intermetallic Y2ZnGa3 (space group P3m1, trigonal) / r²SCAN / partial DOS of Y 4d states at E_F per eV and Y atom: 0.86 / partial DOS of Zn 3d states at E_F per eV and Zn atom: 0.015 / partial DOS of Ga 4s states at E_F per eV and Ga atom: 0.019 / partial DOS of Ga 4p states at E_F per eV and Ga atom: 0.26